DFT results

With HSE06, we obtain for a Co-on-Mg substitution in Mg1 Se2 Zn1 [P4̄m2] (ordered alloy) a minimum Co–Se interatomic distance in charge state 0 of 2.45 Å, an off-center displacement of Co (charge state 0) of 0.01 Å, a minimum Co–Se interatomic distance in charge state -1 of 2.42 Å and an off-center displacement of Co (charge state -1) of 0.15 Å.